First-principles data

Compound & Space group & Functional & Result \\
\hline
Ni$_{3}$Te$_{4}$ & C2/m & r2SCAN meta-GGA & interband ε2 (0.5 eV) 116; interband ε2 (0.75 eV) 69; interband ε2 (1 eV) 49; interband ε2 (1.25 eV) 33; interband ε2 (1.5 eV) 23; interband ε2 (2 eV) 14 \\
SnGa$_{5}$In$_{6}$ & C2/m & r2SCAN meta-GGA & electrons per atom (filled shells, In 5s) 1.2; band centre from the Fermi level (filled shells, In 5s) -4.92 eV; electrons per atom (filled shells, In 5p) 1.7; band centre from the Fermi level (filled shells, In 5p) -3.89 eV; electrons per atom (filled shells, Ga 4s) 1.2; band centre from the Fermi level (filled shells, Ga 4s) -5.69 eV \\